Calculated properties

DFT-PBE run on Ta-W-Mo compound TaWMo (space group P3m1, No. 156), (11-20)-oriented surface, 11.3 Å film finished: DOS near E_F (about ±0.2 eV) = 0.663 states/eV per atom
DFT (LDA) run on BiSbSe2Te (space group R3m), sheet, 2 layers (remark: doubtful) finished: valence band maximum below the vacuum level = 4.97 eV
DFT-PBE run on 6H-SiC (space group P63mc), Sb substituting for Si (site 2 of 3), 1 in 24 finished: calculated largest spacing between adjacent energy levels near the Fermi level = 1.776 eV, calculated energy separation between the highest filled and lowest empty states = 0.000 eV; vs measured: undoped SiC (α (mainly 6H), P63mc): band gap 2.86 eV (298 K)
PET-OMat-S+D3(BJ) (machine-learned potential) run on chalcopyrite magnesium silicon nitride finished: volume per atom = 10.5 Å3/atom
DFT-PBEsol run on NiB (space group Cmcm), (001) surface, 7.4 Å film finished: DOS near E_F (about ±0.2 eV) = 0.336 states/eV per atom
DFT-PBE run on H3AlS3 (space group P212121, No. 19), neutral S vacancy (site 1 of 3), 28-atom cell, from the pure elements finished: E_form = 1.42 eV
LAK run on Hf3ZrS8 (hafnium zirconium sulfide) (space group P2/m, No. 10) (remark: doubtful: it includes the strain energy of another functional's geometry) finished: enthalpy of formation = -1.82 eV/atom
DFT-PBEsol run on GeSi2N4 (space group P21/m, No. 11), neutral interstitial Cu atom, 28-atom cell, from the pure elements finished: E_form = 3.79 eV
DFT-PBE run on GeSiO4 (space group Cmmm), (010) surface, 15.3 Å film finished: valence band maximum below the vacuum level = 7.83 eV
DFT-r2SCAN run on Ag-Cu-Sn compound AgCuSn (space group I4/mmm, No. 139), substitutional Zn on the Sn site, 10% Zn finished: DOS near E_F (about ±0.4 eV) = 0.307 states/eV per atom
DFT-PBEsol run on YInN2 (space group I41/amd), (001) surface, 7.0 Å film finished: E_vac − E_F = 3.97 eV
DFT (LDA) run on WMo2C3 (tungsten molybdenum carbide) (space group P-6m2, No. 187) finished: DOS near E_F (about ±0.2 eV) = 0.190 states/eV per atom, arithmetic mean of the Voigt and Reuss shear moduli = 277.0 GPa, Young's modulus E in the Hill approximation = 675.0 GPa, single-crystal elastic constant C11 = 701.7 GPa, single-crystal elastic constant C12 = 240.1 GPa, single-crystal elastic constant C13 = 194.4 GPa